Calculated properties

O vacancy near the Al₂O₃/As-terminated In₀.₅Ga₀.₅As(001) interface, 1.3 Å into the amorphous Al2O3 from interface 2, the lower As-terminated (001) face of In0.5Ga0.5As against Al2O3, at a site bonded to 3 Al by HISS (remark: one site in one model; shallow levels aren't counted; includes a wider rearrangement of the stack; a lower structure may be missing) => stable charge state q at EF = EV (In₀.₅Ga₀.₅As) 2 e, stable charge state at the CBM of In₀.₅Ga₀.₅As 0.00 e